Ag at the Ru(0001)/TiN(111) coincidence interface with N-terminated TiN, solute on the most compressed Ru site, one per 1.01 nm², 16:13 cell match, 13.9° rotation, TiN strain 0.3% and 0.3%
functional: r2SCAN
remark: not checked against measurements; an idealized interface, with no sites tried inside the TiN
segregation energy from a substitutional site in bulk Ru (negative if bound): -0.67 eV

Zr at the Σ13 (31-40)[0001] symmetric tilt grain boundary in hcp Ru, substituting for Ru 2.2 Å from the boundary plane, one solute atom per 0.83 nm²
functional: r2SCAN
remark: this method missed its lab check
segregation energy from a substitutional site in bulk Ru (negative if bound): -0.83 eV

Si impurity at the coincidence-matched Ru(0001)/bilayer-graphene heterointerface, solute on the most open Ru site, 0.82 nm² per solute atom, 13:16 surface-cell match, 13.9° rotation, graphene strain -1% and -1%
functional: r²SCAN+rVV10
remark: not checked against measurements; an idealized interface, with no sites tried inside the graphene
segregation energy from a substitutional site in bulk Ru (negative if bound): -1.12 eV